{"compound": "HCOOH adsorbed on bare rutile SnO2(110)", "system": "coverage 0.78 per nm², reacted: split into CHO2 (on Sn) and H (on O), 1 O-H bond opened", "method": "rev-vdW-DF2//r2SCAN+rVV10", "remark": "depends on the slab's thickness; other products may be lower", "reaction energy for chemisorption from the gas, with reaction at the surface (negative = exothermic) [eV]": -2.56}